{"formula": "Na4Br3I", "sg": "I-42m", "xc": "DFT (PBEsol)", "mean electronic relative permittivity": 2.451, "long-wavelength refractive index (mean over directions)": 1.565, "birefringence (extraordinary less ordinary index)": 0.000}
{"formula": "HgCu2GeS2Te2", "sg": "#42", "case": "+1.6% biaxial strain parallel to (010)", "xc": "r2SCAN+SOC", "volume [Å³/atom]": 24.6}
{"formula": "CuRh", "sg": "#166", "xc": "r2SCAN meta-GGA", "volume [Å³/atom]": 12.8}
{"formula": "Zn2SeTe", "sg": "#156", "xc": "HISS+SOC", "calculated smallest direct gap [eV]": 1.506, "lab value": "ZnSe0.5Te0.5 (alloy, F-43m): band gap = 2.12 eV"}
{"formula": "AuMoZr2", "sg": "#123", "case": "strained +2.25% in shear between [100] and [001]", "xc": "HSE06 hybrid DFT", "lowest optical phonon at the zone centre (negative if imaginary) [cm⁻¹]": 97.43}
{"formula": "AlLaSi", "sg": "#187", "xc": "HSE06 hybrid DFT", "lowest optical phonon at the zone centre (negative if imaginary) [cm⁻¹]": 89.99}
{"formula": "Pt8Ni2ZnHg", "sg": "I4/mmm", "xc": "GAM", "formation energy [eV/atom]": -0.08}
{"formula": "SnZrS4", "sg": "#10", "xc": "r2SCAN+D3(BJ)", "mean distance from the S site to its 3 nearest neighbours [Å]": 2.575}